Relaxed structures from a DFT study of interstitial Cu at the perfect basal screw dislocation in GaN (P63mc)

They can include metastable forms and reference structures, such as a clean host or a free molecule. Learned potentials proposed many of the starting structures, and made any amorphous part.

The defect in the dipole's cell (CuGa288N288, net moment 1 μB), relaxed in r2SCAN:
577
Lattice="16.6421 -15.5336 1.5917 16.5744 15.5336 -1.592 0 0 12.7345" pbc="T T T"
N 23.271 7.449 -0.717
Ga 10.374 8.056 -0.592
N 21.439 4.872 -0.453
N 12.216 7.436 -0.459
Ga 21.435 8.1 -0.54
N 21.438 10.052 -0.504
Ga 12.221 5.489 -0.415
Ga 17.738 5.512 -0.354
N 17.739 7.461 -0.423
Ga 15.899 8.092 -0.399
N 15.904 10.041 -0.384
Ga 12.222 10.654 -0.45
Ga 17.741 10.684 -0.393
N 15.904 4.865 -0.328
N 17.74 12.633 -0.309
Ga 15.903 13.267 -0.268
N 12.202 2.259 -0.199
N 17.728 2.276 -0.194
Ga 15.893 2.915 -0.178
N 15.938 -0.316 0.102
Ga 17.769 0.33 0.056
N 21.493 -0.325 0.161
Ga 12.235 0.315 0.161
N 3.861 2.277 0.22
Ga 29.759 2.916 0.223
N 17.771 -2.901 0.302
Ga 15.932 -2.267 0.279
N 12.244 -2.918 0.374
Ga 21.482 -2.285 0.425
N 10.427 -0.323 0.365
N 26.046 2.239 0.386
Ga 10.412 -2.266 0.52
Ga 23.304 0.342 0.51
N 10.404 -5.495 0.639
Ga 7.609 2.901 0.571
N 7.612 4.849 0.628
Ga 26.061 5.5 0.613
Ga 23.308 -4.899 0.724
N 23.29 -2.96 0.762
Ga 6.702 -4.841 0.922
Ga 24.248 2.917 0.929
N 24.226 4.86 0.924
Ga 24.205 8.097 0.851
N 27.031 -5.534 1.004
N 6.69 -2.888 0.957
Ga 9.444 5.477 0.98
N 9.435 7.426 0.982
Ga 20.501 5.515 1.136
N 20.5 7.465 1.062
Ga 13.136 8.081 1.141
N 13.143 10.028 1.148
Ga 20.505 10.688 1.104
Ga 4.855 -2.266 1.175
Ga 27.049 -2.295 1.156
N 9.393 2.246 1.242
N 13.144 4.856 1.199
N 18.661 4.877 1.241
Ga 14.977 5.503 1.25
N 14.977 7.452 1.192
Ga 18.661 8.1 1.161
N 18.666 10.049 1.188
Ga 14.978 10.675 1.211
N 28.878 -2.934 1.258
Ga 6.643 0.353 1.322
N 20.463 2.274 1.298
N 14.982 12.624 1.308
Ga 18.661 13.272 1.29
N 27.101 -0.352 1.388
N 4.838 -0.316 1.399
N 14.962 2.269 1.425
Ga 13.13 2.909 1.383
Ga 18.641 2.927 1.377
N 32.553 -0.318 1.501
Ga 1.159 0.332 1.505
Ga 28.892 0.316 1.497
N 15.017 -13.26 1.747
N 18.675 -0.317 1.681
Ga 14.987 0.321 1.67
Ga 20.492 0.34 1.668
Ga 18.679 -12.61 1.765
N 13.167 -0.324 1.764
N 28.833 2.266 1.807
N 18.695 -10.661 1.92
Ga 15.017 -10.028 1.927
N 15.005 -2.911 1.884
Ga 13.168 -2.272 1.937
Ga 18.688 -2.269 1.89
Ga 4.794 2.928 1.852
N 13.183 -10.669 1.991
Ga 20.532 -10.024 2.011
N 15.009 -8.079 1.992
Ga 18.693 -7.441 2.013
N 18.695 -5.491 1.995
Ga 15.008 -4.859 1.983
N 20.523 -2.905 2.008
Ga 9.444 0.318 1.95
N 6.589 2.243 2.036
Ga 27.004 2.91 1.966
N 20.531 -8.078 2.109
Ga 13.169 -7.445 2.055
N 13.171 -5.497 2.064
Ga 20.536 -4.859 2.079
N 9.467 -8.082 2.221
Ga 9.474 -4.85 2.243
N 9.463 -2.901 2.153
N 24.327 -0.342 2.168
N 27 4.859 2.169
Ga 6.663 5.487 2.212
Ga 24.241 -7.466 2.338
N 24.251 -5.516 2.332
Ga 24.257 -2.281 2.34
N 7.636 -5.484 2.49
Ga 7.641 -2.252 2.538
Ga 23.267 5.516 2.514
N 23.267 7.465 2.46
Ga 26.088 -4.878 2.572
N 23.188 2.234 2.621
N 10.387 4.845 2.609
Ga 10.367 8.076 2.587
Ga 21.429 8.106 2.637
N 26.079 -2.929 2.693
N 21.426 4.887 2.728
N 12.208 7.445 2.725
N 21.436 10.056 2.677
Ga 12.21 10.666 2.731
N 3.923 -2.895 2.767
N 7.689 -0.31 2.757
Ga 10.376 2.903 2.833
Ga 21.392 2.937 2.847
Ga 12.218 5.496 2.769
Ga 17.729 5.517 2.825
N 17.735 7.465 2.759
Ga 15.895 8.095 2.783
N 15.902 10.044 2.798
Ga 17.739 10.686 2.789
Ga 29.788 -2.274 2.876
Ga 26.062 0.312 2.942
N 15.896 4.868 2.853
N 17.736 12.636 2.873
Ga 15.898 13.27 2.914
Ga 3.905 0.344 3.043
N 12.203 2.26 2.987
N 17.701 2.278 2.984
Ga 15.874 2.92 3.003
N 2.083 -0.312 3.07
N 29.805 -0.326 3.072
Ga 31.622 0.325 3.11
Ga 17.703 0.331 3.223
N 17.764 -13.255 3.339
N 15.891 -0.322 3.278
N 21.421 -0.317 3.315
Ga 12.238 0.316 3.346
Ga 15.933 -12.615 3.353
N 3.862 2.278 3.405
Ga 29.751 2.916 3.407
N 15.939 -10.666 3.508
Ga 17.774 -10.024 3.519
N 17.756 -2.911 3.483
Ga 15.92 -2.271 3.461
N 10.429 -0.322 3.549
Ga 23.216 0.375 3.471
N 26.002 2.26 3.54
N 21.462 -10.656 3.605
Ga 12.257 -10.029 3.604
N 17.77 -8.075 3.598
Ga 15.93 -7.443 3.584
N 15.929 -5.494 3.579
Ga 17.768 -4.859 3.575
N 12.246 -2.915 3.558
Ga 21.453 -2.274 3.604
N 12.242 -8.079 3.655
Ga 21.466 -7.447 3.714
N 21.47 -5.497 3.688
Ga 12.245 -4.862 3.661
Ga 10.414 -2.265 3.703
Ga 10.403 -7.439 3.796
N 10.406 -5.489 3.822
Ga 7.61 2.903 3.755
N 7.612 4.851 3.811
Ga 26.058 5.515 3.788
N 23.302 -8.094 3.905
Ga 23.305 -4.853 3.891
N 23.282 -2.899 3.905
Ga 24.203 8.105 4.033
Ga 6.702 -4.838 4.105
N 6.691 -2.885 4.141
Ga 24.207 2.964 4.065
N 24.22 4.9 4.083
N 27.014 -5.506 4.177
Ga 9.442 5.486 4.16
N 9.428 7.438 4.16
N 20.494 7.481 4.241
Ga 27.019 -2.266 4.325
Ga 20.482 5.538 4.311
Ga 13.134 8.087 4.323
Ga 18.655 8.107 4.344
N 13.139 10.036 4.325
Ga 20.503 10.69 4.287
N 28.852 -2.919 4.436
Ga 4.856 -2.264 4.358
N 9.393 2.246 4.426
N 13.144 4.857 4.381
N 18.648 4.886 4.421
Ga 14.977 5.506 4.435
N 14.975 7.455 4.376
N 18.663 10.055 4.37
Ga 14.975 10.679 4.392
N 27.032 -0.32 4.523
Ga 6.646 0.353 4.505
N 20.422 2.288 4.467
N 14.972 12.629 4.488
Ga 18.66 13.274 4.471
N 4.841 -0.315 4.583
N 14.963 2.271 4.617
Ga 13.13 2.911 4.569
Ga 18.608 2.938 4.553
N 32.542 -0.315 4.683
Ga 1.152 0.333 4.688
Ga 28.845 0.321 4.663
N 18.583 -0.326 4.833
Ga 20.372 0.346 4.781
N 15.01 -13.259 4.932
Ga 14.985 0.322 4.864
Ga 18.682 -12.608 4.952
N 13.166 -0.323 4.954
N 28.805 2.27 4.983
Ga 4.796 2.929 5.035
N 18.698 -10.658 5.107
Ga 15.016 -10.028 5.113
N 15.005 -2.91 5.073
Ga 13.168 -2.271 5.124
Ga 18.674 -2.273 5.067
Ga 9.446 0.318 5.136
Ga 26.973 2.915 5.131
N 13.181 -10.669 5.176
Ga 20.534 -10.018 5.196
N 15.008 -8.079 5.177
Ga 13.168 -7.444 5.24
Ga 18.692 -7.441 5.198
N 13.17 -5.496 5.249
N 18.691 -5.494 5.18
Ga 15.007 -4.859 5.168
N 20.509 -2.924 5.18
N 24.288 -0.302 5.193
N 6.591 2.244 5.219
N 20.534 -8.068 5.294
Ga 20.532 -4.865 5.258
N 9.465 -2.898 5.337
N 26.989 4.862 5.345
N 9.468 -8.069 5.401
Ga 9.474 -4.847 5.427
Ga 6.663 5.49 5.391
Ga 24.235 -7.442 5.518
N 24.239 -5.481 5.51
Ga 24.237 -2.232 5.503
N 23.263 7.479 5.64
N 7.636 -5.477 5.673
Ga 7.642 -2.251 5.723
N 23.157 2.391 5.683
Ga 23.258 5.533 5.687
Ga 26.079 -4.853 5.753
N 10.387 4.848 5.789
Ga 10.369 8.074 5.762
Ga 21.425 8.112 5.821
N 3.922 -2.893 5.949
N 26.06 -2.899 5.871
N 7.691 -0.309 5.941
N 21.405 4.93 5.905
N 12.21 7.444 5.906
N 17.736 7.468 5.944
N 21.434 10.061 5.861
Ga 12.211 10.672 5.912
Ga 10.377 2.904 6.016
Ga 21.352 2.995 5.994
N 15.899 4.868 6.037
Ga 12.219 5.495 5.952
Ga 17.731 5.52 6.014
Ga 15.896 8.097 5.967
N 15.901 10.046 5.979
Ga 17.738 10.689 5.972
Ga 29.775 -2.268 6.052
Ga 26.004 0.339 6.098
N 17.736 12.638 6.054
Ga 15.897 13.27 6.093
N 2.082 -0.311 6.25
N 29.773 -0.319 6.238
Ga 3.904 0.344 6.225
N 12.204 2.261 6.173
N 17.713 2.279 6.182
Ga 15.881 2.919 6.194
Ga 31.602 0.326 6.287
Ga 22.989 0.501 6.287
N 21.236 -0.35 6.355
Ga 17.721 0.33 6.428
N 17.759 -13.254 6.522
Ga 15.927 -12.616 6.537
N 15.904 -0.319 6.477
Ga 12.239 0.317 6.535
N 3.862 2.278 6.587
Ga 29.732 2.913 6.586
N 15.936 -10.666 6.693
Ga 17.772 -10.024 6.704
N 12.247 -2.914 6.744
N 17.761 -2.903 6.676
Ga 15.922 -2.268 6.65
N 10.43 -0.322 6.736
N 25.972 2.268 6.714
N 21.464 -10.655 6.787
Ga 12.25 -10.031 6.786
N 12.239 -8.079 6.838
N 17.769 -8.075 6.783
Ga 15.929 -7.442 6.769
N 15.931 -5.492 6.764
Ga 12.245 -4.86 6.846
Ga 17.769 -4.854 6.761
Ga 21.441 -2.258 6.763
Ga 21.47 -7.434 6.899
N 21.479 -5.477 6.875
Ga 10.414 -2.266 6.889
Ga 7.609 2.903 6.936
Ga 10.402 -7.435 6.981
N 10.405 -5.486 7.007
N 7.612 4.851 6.992
Ga 26.054 5.518 6.97
N 23.302 -8.091 7.082
Ga 23.314 -4.815 7.081
N 23.306 -2.826 7.119
Ga 24.188 2.995 7.198
Ga 24.2 8.094 7.223
N 27.019 -5.511 7.344
Ga 6.701 -4.84 7.29
N 6.691 -2.885 7.325
N 24.215 4.925 7.252
Ga 9.443 5.483 7.342
N 9.433 7.435 7.34
N 20.497 7.49 7.43
Ga 4.855 -2.266 7.542
Ga 27.011 -2.263 7.51
Ga 20.487 5.549 7.508
Ga 13.137 8.083 7.504
Ga 18.657 8.11 7.53
N 13.143 10.031 7.502
Ga 20.504 10.687 7.473
N 28.851 -2.912 7.616
N 9.392 2.246 7.608
N 13.148 4.855 7.564
N 18.658 4.884 7.607
Ga 14.981 5.504 7.62
N 14.978 7.453 7.559
N 18.662 10.057 7.554
Ga 14.978 10.678 7.575
N 26.979 -0.311 7.702
Ga 6.645 0.353 7.689
N 20.471 2.297 7.658
Ga 18.637 2.935 7.746
N 14.98 12.627 7.669
Ga 18.659 13.273 7.654
N 4.84 -0.315 7.766
Ga 28.823 0.319 7.837
N 14.969 2.271 7.805
Ga 13.134 2.909 7.754
N 32.54 -0.314 7.853
Ga 1.15 0.332 7.865
N 18.653 -0.314 8.049
Ga 20.455 0.349 7.969
N 14.995 -13.259 8.112
Ga 18.681 -12.609 8.134
N 13.174 -0.322 8.142
Ga 14.996 0.323 8.058
N 28.789 2.266 8.165
Ga 4.795 2.928 8.217
N 18.697 -10.659 8.289
Ga 15.009 -10.03 8.296
N 15.008 -2.908 8.262
Ga 13.17 -2.271 8.31
Ga 18.686 -2.266 8.258
Ga 9.445 0.318 8.319
Ga 26.948 2.9 8.323
N 13.172 -10.672 8.358
Ga 20.534 -10.019 8.376
N 15.006 -8.079 8.361
Ga 13.165 -7.446 8.425
Ga 18.693 -7.438 8.38
N 13.171 -5.497 8.434
N 18.697 -5.486 8.364
Ga 15.008 -4.858 8.354
Ga 20.537 -4.855 8.445
N 20.527 -2.899 8.371
N 6.59 2.244 8.401
N 20.533 -8.071 8.471
N 9.463 -2.901 8.522
Ga 23.194 0.622 8.54
N 26.975 4.85 8.529
N 9.469 -8.068 8.584
Ga 9.472 -4.851 8.613
Ga 6.663 5.486 8.574
Ga 24.238 -7.452 8.694
N 24.25 -5.495 8.684
Ga 24.302 -2.327 8.8
N 23.271 7.449 8.835
N 7.633 -5.484 8.859
Ga 26.105 -4.894 8.94
Ga 7.641 -2.252 8.907
N 23.244 2.491 8.923
Ga 23.28 5.486 8.899
Ga 10.376 8.054 8.95
N 10.389 4.845 8.972
Ga 21.436 8.1 9.012
N 21.437 10.053 9.046
N 26.126 -2.964 9.069
N 3.922 -2.895 9.133
N 7.69 -0.31 9.125
N 21.415 4.923 9.093
Ga 12.223 5.489 9.135
N 12.218 7.436 9.089
N 17.74 7.464 9.129
Ga 12.226 10.655 9.098
Ga 29.784 -2.271 9.233
N 24.499 -0.482 9.247
Ga 10.377 2.902 9.198
Ga 21.397 2.987 9.203
N 15.906 4.867 9.223
Ga 17.74 5.515 9.2
Ga 15.899 8.093 9.151
N 15.902 10.042 9.163
Ga 17.739 10.687 9.157
N 17.738 12.636 9.239
Ga 15.899 13.269 9.277
N 2.079 -0.312 9.43
N 29.788 -0.32 9.404
Ga 3.903 0.343 9.407
N 12.204 2.26 9.355
N 17.732 2.282 9.369
Ga 15.895 2.918 9.379
Ga 26.181 0.31 9.452
Ga 31.613 0.325 9.46
N 21.521 -0.305 9.618
Ga 17.76 0.336 9.627
N 17.756 -13.255 9.702
Ga 15.923 -12.615 9.714
N 15.933 -0.315 9.665
Ga 12.239 0.316 9.718
Ga 15.931 -2.266 9.835
N 3.86 2.277 9.769
Ga 29.736 2.913 9.762
N 15.935 -10.666 9.873
Ga 17.771 -10.023 9.885
N 15.935 -5.491 9.947
Ga 17.773 -4.851 9.947
N 12.245 -2.916 9.928
N 17.771 -2.898 9.864
N 10.43 -0.323 9.919
N 21.462 -10.656 9.969
Ga 12.239 -10.037 9.971
N 12.236 -8.084 10.023
N 17.771 -8.073 9.965
Ga 15.93 -7.441 9.952
Ga 12.243 -4.863 10.03
Ga 21.487 -2.289 9.953
N 26.037 2.242 9.951
Ga 21.462 -7.451 10.082
N 21.465 -5.502 10.057
Ga 10.413 -2.267 10.072
Ga 7.608 2.901 10.119
Ga 10.398 -7.444 10.169
N 10.404 -5.492 10.193
N 7.612 4.849 10.176
Ga 26.046 5.486 10.168
N 23.303 -8.094 10.264
Ga 23.311 -4.898 10.276
N 23.304 -2.962 10.333
Ga 24.204 8.09 10.406
N 27.035 -5.538 10.537
Ga 6.701 -4.842 10.475
N 6.69 -2.887 10.509
Ga 24.221 2.85 10.508
N 24.222 4.837 10.484
Ga 9.445 5.475 10.529
N 9.439 7.424 10.53
N 20.501 7.474 10.62
Ga 4.854 -2.267 10.726
Ga 27.056 -2.298 10.711
Cu 23.257 -0.207 10.736
N 13.149 4.853 10.749
Ga 20.502 5.528 10.702
N 14.98 7.45 10.743
Ga 13.139 8.077 10.69
Ga 18.662 8.103 10.715
N 13.147 10.024 10.695
N 18.665 10.051 10.738
Ga 20.506 10.685 10.656
N 28.888 -2.935 10.805
N 9.392 2.245 10.791
N 20.499 2.291 10.843
N 18.668 4.878 10.795
Ga 14.983 5.501 10.803
Ga 14.982 10.673 10.761
Ga 18.66 13.271 10.839
N 4.838 -0.316 10.949
Ga 6.643 0.352 10.872
Ga 13.135 2.908 10.936
Ga 18.662 2.928 10.934
N 14.991 12.621 10.858
N 27.15 -0.359 10.963
N 32.541 -0.315 11.036
Ga 1.152 0.331 11.048
N 14.97 2.27 10.983
Ga 28.923 0.318 11.051
N 18.732 -0.305 11.229
Ga 15 0.322 11.235
Ga 20.565 0.361 11.194
N 14.999 -13.26 11.291
Ga 18.679 -12.611 11.315
N 13.177 -0.323 11.322
N 15.008 -2.909 11.441
Ga 18.707 -2.259 11.441
N 28.836 2.266 11.361
Ga 4.794 2.925 11.401
N 13.173 -10.672 11.538
N 18.695 -10.661 11.471
Ga 15.01 -10.03 11.476
N 15.007 -8.08 11.543
N 18.7 -5.486 11.547
Ga 15.009 -4.858 11.536
Ga 13.171 -2.272 11.492
Ga 9.442 0.317 11.501
Ga 27.003 2.905 11.525
Ga 20.532 -10.025 11.561
Ga 13.166 -7.448 11.606
Ga 18.695 -7.438 11.564
N 13.172 -5.498 11.616
Ga 20.542 -4.855 11.63
N 20.542 -2.894 11.557
N 6.589 2.243 11.585
N 20.531 -8.079 11.658
N 9.462 -2.902 11.705
N 26.997 4.853 11.723
N 9.466 -8.09 11.772
Ga 9.472 -4.852 11.796
Ga 6.662 5.481 11.761
Ga 24.243 -7.475 11.886
N 24.259 -5.526 11.884
N 7.635 -5.488 12.043
Ga 24.324 -2.395 11.978
Ga 26.115 -4.923 12.127
Ga 7.64 -2.253 12.09
N 24.503 -0.503 12.092
Ga 23.281 5.493 12.074
N 23.229 2.192 12.222
N 10.389 4.843 12.159
N 26.146 -2.995 12.256
N 3.923 -2.897 12.317
N 7.688 -0.311 12.308
Ga 29.797 -2.279 12.427
Ga 10.376 2.901 12.381
Ga 21.436 2.915 12.411
N 2.079 -0.312 12.616
N 29.828 -0.331 12.626
Ga 3.903 0.342 12.592
Ga 26.17 0.285 12.56
Ga 31.638 0.325 12.661
N 17.758 -13.257 12.885
Ga 15.926 -12.616 12.897
N 15.935 -10.666 13.055
Ga 17.772 -10.025 13.068
N 17.77 -8.075 13.148
Ga 15.931 -7.442 13.134
N 15.935 -5.492 13.129
Ga 17.773 -4.852 13.127
N 21.461 -10.659 13.154
Ga 12.253 -10.033 13.155
N 12.24 -8.082 13.206
N 21.464 -5.504 13.241
Ga 12.243 -4.864 13.211
Ga 21.462 -7.454 13.265
Ga 10.4 -7.447 13.348
N 23.301 -8.101 13.454
